First-principles data

With PBEsol, we obtain for the (001) surface of orthorhombic Ni<sub>2</sub>B (dinickel boride) [Pnma] (6.2 Å film) a work function of 4.94 eV.
With HSE12s, we obtain for a thin film exposing the (001) face of Fe<sub>2</sub>Pd<sub>6</sub>Ag (about 8 Å thick (on the ordered crystal's own axes)) a work function of 4.34 eV.
Calculations on the (11-20) surface of AuCu [R-3m] (12.7 Å film) with PBEsol+D3(BJ) yield a work function of 4.80 eV.
With PBEsol, we obtain for the (110) surface of Ti4MoIr5 [P4/mmm] (6.1 Å film) a work function of 4.50 eV.
Calculations on monoclinic NiAuSn<sub>4</sub>(001) [P2<sub>1</sub>/c] (13.2 Å film) with rev-vdW-DF2 yield a work function of 4.49 eV.
Calculations on rhombohedral Au<sub>2</sub>AgZn(11-20) [R-3m] (7.2 Å film) with LDA yield a work function of 4.54 eV.
With BLYP, we obtain for the (110) surface of Nb5Se4 [I4/m] (13.9 Å film) a work function of 3.38 eV.
Calculations on tetragonal Na<sub>2</sub>Fe<sub>2</sub>OSe<sub>2</sub>(100) [I4/mmm] (4.0 Å film) with PBEsol yield a work function of 3.52 eV.
With HSE06, we obtain for a thin film exposing the (110) face of CrIr<sub>4</sub> (about 8 Å thick ({210} on the underlying cubic axes), with Co for the outermost Ir) (remark: doubtful) a work function of 4.41 eV.
With HSE06, we obtain for tetragonal Mg<sub>6</sub>CuZn(100) [I4/mmm] (8.8 Å film) a work function of 3.86 eV.
Calculations on orthorhombic Hf<sub>3</sub>P(010) [Cmcm] (15.4 Å film) with PBEsol yield a work function of 4.12 eV.
Calculations on a thin film exposing the (10-11) face of Nb<sub>6</sub>Ni<sub>7</sub> (about 8 Å thick, with Zr for the outermost Nb) with r2SCAN yield a work function of 3.82 eV.